The etch step (*Ge)SiCl3 + H2O(g) → *GeH + SiCl3(OH)(g) (H2O breaking the last Si-Ge back bond) on hydrogen-terminated germanium (111) with one Ge-H bond per top-layer atom (1.25 nm² cell) was studied in r2SCAN+rVV10, where its Si-O distance at the transition state (a bond that the reaction forms) equals 1.76 Å, its Ge-H distance at the transition state (a bond that the reaction forms) equals 2.07 Å, its oxygen–hydrogen separation in the transition state for the bond that breaks equals 1.05 Å, its silicon–germanium separation in the transition state for the bond that breaks equals 3.16 Å and its lower bound on the imaginary frequency of the transition state equals 297 1/cm.

The etch step (*O)Si(OH)3 + H2O(g) → *OH + Si(OH)4(g) (H2O breaking the last Si-O back bond; once the site has reacted with 2 H2O) on (101) face of α-cristobalite SiO$_2$ carrying 4.9 NH$_2$ per nm² (1.63 nm² cell) was studied in r2SCAN+rVV10 (remark: the surface is metastable, as it has a lower form), where its Si-O distance at the transition state (a bond that the reaction forms) equals 1.83 Å, its O-H distance at the transition state (a bond that the reaction forms) equals 1.09 Å, its oxygen–hydrogen separation in the transition state for the bond that breaks equals 1.37 Å, its silicon–oxygen separation in the transition state for the bond that breaks equals 1.90 Å and its lower bound on the imaginary frequency of the transition state equals 518 1/cm.